DFT results

| Compound | Symmetry | experiment | Functional | Result |
|---|---|---|---|---|
| Mn2SnVO6 | P1, #1 | - | r2SCAN+U | density 5.49 g/cm³ |
| GdTe2 (gadolinium ditelluride) | Pbcm, #57 | - | r²SCAN | density 7.08 g/cm³; energy above competing phases 43 meV/atom; cohesive energy 4.21 eV/atom; states at Fermi level 0.42 per eV per atom |
| Ni3Fe2O6 | C2/m, #12 | - | r2SCAN+U | density 5.83 g/cm³; energy above competing phases 72 meV/atom |
| WMo2B3 | Cmcm, #63 | - | GGA-PBE | density 10.83 g/cm³; energy above competing phases 6 meV/atom; cohesive energy 7.09 eV/atom; states at Fermi level 0.45 per eV per atom |
| LiAlSiS4 | I-4 | - | GGA-PBE | density 2.12 g/cm³; cohesive energy 4.12 eV/atom |
| Sr2MnGaO5 | Ima2 | - | r²SCAN | density 5.27 g/cm³; energy above competing phases -2 meV/atom; cohesive energy 5.27 eV/atom |
| Co2I3Cl | P21 | - | r2SCAN+rVV10 | density 4.49 g/cm³; energy above competing phases 34 meV/atom; cohesive energy 3.04 eV/atom |
| YPtSn | P4/nmm | - | r²SCAN | density 9.87 g/cm³; energy above competing phases 233 meV/atom; cohesive energy 5.30 eV/atom; states at Fermi level 0.33 per eV per atom |
| FeNiB2 | Pmn21 | - | r²SCAN | density 7.08 g/cm³; cohesive energy 5.66 eV/atom; states at Fermi level 0.33 per eV per atom |
| Sr2CoNCl2 | Immm | - | r2SCAN+rVV10 | density 4.34 g/cm³; cohesive energy 4.42 eV/atom |
| Zn3Ni4O8 | R-3m, #166 | - | r2SCAN+U | density 6.31 g/cm³; energy above competing phases 51 meV/atom |
| CsCN | R3m | CsCN (Pm-3m): density = 3.34 g/cm³ | r2SCAN+rVV10 | density 3.62 g/cm³; energy above competing phases 100 meV/atom; cohesive energy 4.85 eV/atom |
| CuFeS4 | P2_1/c, #14 | - | GGA-PBE | density 4.67 g/cm³; energy above competing phases 50 meV/atom; cohesive energy 3.73 eV/atom; states at Fermi level 0.45 per eV per atom |
| LiCaC2N | Pnma, #62 | - | r2SCAN+rVV10 | density 2.25 g/cm³; cohesive energy 5.36 eV/atom |
| BaNiMn2O6 | Cmcm, #63 | - | GGA-PBE | density 4.89 g/cm³; energy above competing phases 9 meV/atom; cohesive energy 5.15 eV/atom |
| Y3BiSe2S4 | P2_1/m, #11 | - | r2SCAN+D4 | density 4.47 g/cm³; energy above competing phases 79 meV/atom |